r2SCAN gives a (001) film of Ir$_{2}$NiGe$_{4}$ (~11 Å thick, indexed on the ordered crystal's axes) a N(E) within ~0.2 eV of E$_{F}$ of 0.478 states/eV per atom.